Computed values

| crystal | symmetry | case | theory | remark | result |
|---|---|---|---|---|---|
| NiNaF3 | Pm-3m, #221 | - | hybrid DFT (HSE06) | doubtful | calculated band gap 0.00 eV |
| Al2NCl | - | 2D slab, isotropic in-plane strain of +1.5% | DFT (PBEsol) | - | electron affinity 2.94 eV |
| Co2NiAl6 | P-3m1, #164 | - | SevenNet-0 (machine-learned potential) | - | shear modulus (Hill average) 43.06 GPa; Young's modulus (Hill average) 116.5 GPa; elastic constant C11 189.8 GPa; elastic constant C12 103.2 GPa; elastic constant C13 105.6 GPa; elastic constant C33 182.8 GPa |
| TbFeGa4 | Cmcm, #63 | - | DFT (PBE) | - | volume 17.5 Å³ per atom |